First-principles data

Within r2SCAN, a disordered solid solution of Ni3Si0.25Ga0.75 (Pm-3m, No. 221) is found to have a mean nearest-neighbor Ni–Si bond distance of 2.46 Å and a mean nearest-neighbor Ni–Ga bond distance of 2.50 Å.
Within r²SCAN+U, the (01-12) surface of rhombohedral CoSnF6 (R-3, No. 148) (top layer half a layer of F, then 2 F and CoSn, from the bulk band edges) is found to have an ionization potential of 8.66 eV.